Computed values

* cubic aluminium [Fm-3m, #225], helium interstitial defect (He_i), most stable site, He taken from He gas: r2SCAN+rVV10 on rescaled r2SCAN geometries (remark: not checked against measurements) solution energy E_sol excluding zero-point energy 3.81 eV, solution energy including r2SCAN zero-point energy 3.89 eV